First-principles data

tetragonal ThW2O8 (101) surface in I4/m, No. 87, against: GaAs by band alignment (HSE06, as a correction to r²SCAN+rVV10) → barrier for electrons from GaAs by HSE06 at the most stable face -0.67 eV, barrier for holes from GaAs by HSE06 at the most stable face 4.66 eV, limiting barrier from GaAs by HSE06 -0.67 eV